Calculated properties

With r²SCAN, we obtain for Bi₃Li₂KS₆ (C2/m, monoclinic) an effective hole mass parallel to b of 0.57 m₀, a valence-band hole effective mass at an angle of 4° to the reciprocal axis c* of 2.5 m₀ and a mh at 4° to [100] of 6.8 m₀.

Calculations on VTi₂O₆ (P4₂/mnm, tetragonal) with r2SCAN+U yield a basal-plane hole effective mass of 9.8 m₀ and a hole eff. mass (c direction) of 9.9 m₀.

With r²SCAN, we obtain for PtAg₂F₆ (P4₂/mnm, tetragonal) a basal-plane hole effective mass of 4.1 m₀ and a hole eff. mass (c direction) of 12 m₀.

Calculations on C₉H₁₀BrIO (P1̄, triclinic) with r2SCAN+rVV10 yield a hole effective mass at 20° from the b axis of 2.7 m₀, a mh at 9° to [100] of 6.0 m₀ and a valence-band hole effective mass at an angle of 6° to the reciprocal axis c* of 31 m₀.

With r2SCAN+rVV10, we obtain for TiCuAgTe₃ (C2/m, monoclinic) a hole eff. mass (c direction) of 0.35 m₀, an effective hole mass parallel to b of 0.37 m₀ and a hole effective mass along a* of 0.66 m₀.

With r²SCAN, we obtain for cadmium germanium phosphide chalcopyrite a basal-plane hole effective mass of 0.47 m₀ and a hole eff. mass (c direction) of 0.22 m₀.

Calculations on Hg₃MgCl₈ (R3̄m, rhombohedral) with r2SCAN+rVV10 yield a basal-plane hole effective mass of 2.3 m₀ and a hole eff. mass (c direction) of 2.3 m₀.

With r²SCAN, we obtain for Ca2MgMoO6 (P21/c) a m* of holes at 4° from the normal to (100) of 6.5 m₀, an effective hole mass along a direction tilted 4° from the c axis of 16 m₀ and an effective hole mass parallel to b of 21 m₀.

Calculations on InGdSe₂ (R3̄m, rhombohedral) with r2SCAN+rVV10 yield a basal-plane hole effective mass of 0.45 m₀ and a hole eff. mass (c direction) of 0.16 m₀.

Calculations on GaRhF6 (R-3) with r²SCAN yield a basal-plane hole effective mass of 12 m₀ and a hole eff. mass (c direction) of 6.8 m₀.

Calculations on Nb₃TaLi₄O₁₂ (R3, rhombohedral) with r²SCAN yield a basal-plane hole effective mass of 3.5 m₀ and a hole eff. mass (c direction) of 9.3 m₀.

With r2SCAN+rVV10, we obtain for zinc indium selenide (R3m, rhombohedral) a basal-plane hole effective mass of 0.50 m₀.

Calculations on PbBiNpO6 (P42nm) with r²SCAN yield a basal-plane hole effective mass of 1.2 m₀ and a hole eff. mass (c direction) of 2.3 m₀.

Calculations on Pb2ThCl8 (Cm) with r2SCAN+rVV10 yield an effective hole mass parallel to b of 0.59 m₀, a hole mass mh at 12 degrees from [101] of 2.1 m₀ and a hole mass mh at 9 degrees from [101̄] of 8.8 m₀.

Calculations on BaRuB₂O₆ (R3̄c, rhombohedral) with r²SCAN yield a basal-plane hole effective mass of 1.9 m₀.

With r²SCAN, we obtain for Ba₅Ta₂O₁₁ (C2/c, monoclinic) an effective hole mass parallel to b of 2.7 m₀ and a mh* (∥ a) of 3.2 m₀.